DFT results

* NbTlOBr₄ [C2]: SCAN0 theoretical energy band gap 2.8 eV